First-principles data

r²SCAN+rVV10 predicts that the reaction Ru(chd)(CO)2* + H2 → Ru(chd)(CO)(H2)* + CO (with the co-reactant's H-H bond parted) on amorphous SiO2 with 4.1 OH per nm², carrying the product of Ru(chd)(CO)3 → Ru(chd)(CO)2* + CO (simulation cell cross-section 1.45 nm²) (remark: not checked against measurements; one patch of a glass that a learned potential made; the precursor's own reaction is doubtful; the slab has a lower form) has an energy of the adsorbed products relative to the separated reactants of 1.15 eV, a reaction energy including product desorption, relative to the separated reactants of 1.28 eV and a by-product desorption energy of 0.13 eV.